Computed values

ordered Hf$_{0.25}$Zr$_{0.5}$Ti$_{0.25}$O$_{2}$ [Pm], +1.2% shear strain between [010] and [100] | HSE06 | calculated minimum direct band gap 3.964 eV